DFT results

Crystal, Space group, Functional, E_f [eV/atom]
Fe2NiRuP2, Pmc21, DFT (r2SCAN), -0.44